First-principles data

Vanadium on the iridium site in L12 Ir<sub>3</sub>Ti (space group Pm-3m) (1/24 substitution) was studied in r²SCAN, where its unit cell dimension a equals 3.852 angstrom, its mean dopant-site bond length (CN = 12) equals 2.725 angstrom and its change in average atomic volume equals 0.100 %.